Computed values

We ran r²SCAN+rVV10 on C13H9NO5 (space group No. 2) and found that its E_f is -0.30 eV atom⁻¹.
When SrBi2S4 (space group No. 62) is calculated with r²SCAN+rVV10, the E_f is -1.05 eV atom⁻¹.